## ScZr2N3 (space group Immm)
BEEF-vdW results
electronic DOS in a window of about ±0.2 eV centered on the Fermi energy: 0.273 states/eV per atom

## Au2AgZn (space group Cmmm)
PET-OMAD-S (machine-learned potential) results
bulk elastic modulus: 132 GPa

## AlB2N3 (space group P63mc), at 12 GPa
DFT (PBEsol) results
lowest optical-branch frequency at the BZ center (negative for an imaginary mode): 112.9 cm-1
direction-averaged lattice contribution to the thermal conductivity at 300 K: 151.8 W/mK
κph(300 K) perpendicular to the c axis: 184.4 W/mK
κL along the c axis at 300 K: 86.39 W/mK
mean κ_lat of the monoisotopic crystal at T = 300 K: 163.7 W/mK

## K2SbO3F (space group I4mm)
DFT (r2SCAN) results
average volume per atom: 15 Å³/atom

## Au3BiInSn (space group R3), [11-20], [1-100] shear strain component = +3.6%
DFT (r2SCAN) results
lowest optical-branch frequency at the BZ center (negative for an imaginary mode): 34.83 cm-1

## Ruddlesden–Popper Sr3Ti2O7 (space group I4/mmm), +1.5% shear strain between [100] and [001]
PET-OMat-S (machine-learned potential) results
strain energy per atom: 0.720 meV/atom
shear stress τ: 1.167 GPa

## MgCd3S2Se2 (space group R-3m)
DFT (PBEsol) results
average volume per atom: 20 Å³/atom

## Y5Pb2O12 (space group C2/m), on the lattice of Y5Ge2O12
DFT (PBEsol) results
remark: without LO-TO splitting
highest-frequency Γ mode without LO–TO splitting: 724 cm-1

## AlBaMg (space group I4/mmm), under uniaxial strain of -2% in the [110] direction
HSEsol results
average volume per atom: 31 Å³/atom

## Co5Fe4 (space group I4/mmm), at the lattice parameters of Fe4Pd5
DFT (r2SCAN) results
magnetic moment: 2.4 μB/atom

## Rh2Ti (space group P2/m)
r²SCAN+rVV10 results
average volume per atom: 14 Å³/atom

## Au3S3TaTe (space group R3m)
PET-MAD-S 1.6 (machine-learned potential) results
G_VRH: 19.97 GPa
modulus of elasticity (Hill average): 51.21 GPa
C11: 71.06 GPa
C12: 24.77 GPa
C13: 29.81 GPa
C33: 46.81 GPa

## NbPd5Zn (space group P4/mmm)
PET-OMat-S (machine-learned potential) results
C44: 72.45 GPa
Poisson's ratio νH in the Hill approximation: 0.322
isotropic aggregate VP: 4.671 km s⁻¹
polycrystalline transverse sound velocity: 2.395 km s⁻¹
Debye temperature from elastic constants: 316.0 K

## CuHfMoTi (space group P4mm)
DFT (PBEsol) results
lowest optical-branch frequency at the BZ center (negative for an imaginary mode): 109.7 cm-1
ρph(300 K) in the ab plane: 27.03 μΩ·cm
phonon-limited electrical resistivity ρc at 300 K: 28.46 μΩ·cm
λe-ph: 0.562
electronic MFP λe (T = 300 K): 3.757 nm

## SSr3Te2 (space group C2/m)
DFT (PBEsol) results
highest Gamma-point phonon wavenumber of the calculated cell: 205.8 cm-1

## PtRu (space group R-3m)
DFT (r2SCAN) results
lattice parameter a: 2.716 Å
cell parameter along the c axis: 27.13 Å
theoretical density: 17.02 g cm⁻³
mean nearest-neighbor separation: 2.640 Å

## BIn3N2P2 (space group P-4m2)
PBEsol+D3 results
electronic DOS in a window of about ±0.2 eV centered on the Fermi energy: 0.116 states/eV per atom

## Cs2GaI5K2 (space group C2)
AM05 results
remark: doubtful: it includes the strain energy of another functional's geometry
E_form: -1.3 eV per atom

## Hf3N4Sc2 (space group P-3m1)
BEEF-vdW results
electronic DOS in a window of about ±0.2 eV centered on the Fermi energy: 0.306 states/eV per atom

## GeO3Zn (space group Amm2)
DFT (LDA) results
calculated Eg: 1.4 eV

## Te (space group P3121), +3% shear strain between [0001] and [1-100]
HSE03 results
calculated Eg: 0.6 eV
expt.: unstrained Te (P3121): band gap = 0.33 eV (298 K)

## AsCaCu2Si (space group I4mm)
PET-OMat-S (machine-learned potential) results
C44: 51.52 GPa
Poisson's ratio νH in the Hill approximation: 0.267
isotropic aggregate VP: 5.248 km s⁻¹
polycrystalline transverse sound velocity: 2.960 km s⁻¹
Debye temperature from elastic constants: 381.3 K

## Ga3In2P3SeTe2 (space group Pmm2)
DFT (r2SCAN) results
average volume per atom: 26 Å³/atom

## Ca2OTe (space group P4/nmm)
DFT (PBEsol) results
E_form: -2.3 eV per atom